According to r2SCAN+SOC, NiPdPt2 (space group R-3m) has an orbital contribution to the Ni magnetic moment with spins oriented along the c axis of 0.044 μ_B, an orbital contribution to the Pd magnetic moment with spins oriented along the c axis of 0.038 μ_B, an orbital contribution to the Pt magnetic moment with spins oriented along the c axis of 0.042 μ_B, a μ_orb of Ni (spins ∥ a) of -0.001 μ_B, a μ_orb of Pd (spins ∥ a) of 0.009 μ_B and a μ_orb of Pt (spins ∥ a) of 0.078 μ_B.